Q: What does r²SCAN+SOC give for the (11-20) facet of W2TiSiC4 (No. 156) (8.0 Å film) (remark: doubtful: it includes the strain energy of another functional's geometry)?
A: The surface energy γ is 2.0 J m⁻².

Task: estimate the r2SCAN result for the (001) facet of BaAg4As2 (No. 136) (4.3 Å film).
Answer: surface energy γ 0.6 J m⁻²

Task: estimate the SevenNet-l3i5 (machine-learned potential) result for the (100) surface of In3AsSSe2 (Pmn21) (10.3 Å film).
Answer: surface energy γ 0.3 J m⁻²

Task: estimate the HSE06 result for the (11-20) facet of BaZn2Sb2 (No. 164) (9.1 Å film) (remark: doubtful: it includes the strain energy of another functional's geometry).
Answer: surface energy γ 0.4 J m⁻²

Q: What does PBEsol give for the (110) surface of V4Cr5 (I4/mmm) (6.1 Å film)?
A: The surface energy γ is 3.2 J m⁻².

Task: estimate the r2SCAN result for the (010) surface of Pb2HgS2I2 (C2/m) (11.1 Å film).
Answer: surface energy γ 0.2 J m⁻²

Task: estimate the mBEEF result for the (100) facet of MgPbS2 (No. 12) (14.0 Å film) (remark: doubtful: it includes the strain energy of another functional's geometry).
Answer: surface energy γ 0.1 J m⁻²

Q: What does PBEsol give for the (110) surface of Sc2ZnAl (P4/mmm) (4.7 Å film)?
A: The surface energy γ is 1.5 J m⁻².